Computed values

[SCAN+rVV10] SnZrAg₂Y₂S₈ (space group C2/m): mean atomic volume = 23.4 A^3/atom
[r²SCAN] Ag₄BaSb₂ (space group R3̄m): mean atomic volume = 24.8 A^3/atom
[HSE] Sr2Cu6Sn (space group C2/m): mean atomic volume = 19.2 A^3/atom
[PET-OMat-S (machine-learned potential)] Sn4Ge5Si5 (space group R3m): mean atomic volume = 26.0 A^3/atom